At the DFT-r2SCAN level, orthorhombic Ta₇B₂ (Pmmn) shows a ΔEf of -0.4 eV/atom. At the DFT-PBEsol level, Sc2Fe3Ru (P63/mmc) shows a calculated band gap of 0.0 eV. According to r2SCAN+rVV10, tetragonal WSb₂F (P4/nmm) has a net magnetization of 0.0 μB per atom. At the DFT-r2SCAN level, the (11-1) surface of Nd2TiVO6 (P21/c) shows a surface formation energy of 1.6 J m⁻². At the r2SCANh level, rhombohedral CsInSiO₄ (R-3) shows a calculated band gap of 4.4 eV. At the r2SCAN+U level, triclinic CaNiMoO₄(O₂) (P-1) shows a net magnetization of 0.0 μB per atom. At the DFT-r2SCAN level, Ba2V3MoAs4 (P4/nmm) shows a net magnetization of 0.0 μB per atom. At the DFT-r2SCAN level, cubic Rb₄SiCl₃ (I-43m) shows a density of 2.72 g/cm3, an E_hull (compound itself excluded from the hull) of 25 meV atom⁻¹ and an E_coh of 3.12 eV/atom. According to r2SCAN0, orthorhombic Li₂MgCl₄ (Imma) has a net magnetization of 0.0 μB per atom. According to r2SCAN+rVV10, triclinic ScTaO₃S (P-1) has a net magnetization of 0.0 μB per atom. At the DFT-HSE06 level, rhombohedral CsSmSe₂ (R-3m) (remark: 4f levels left out) shows a calculated band gap of 2.5 eV. According to r2SCAN+rVV10, HfZrSnO5 (R-3m) has a ΔEf of -3.0 eV/atom.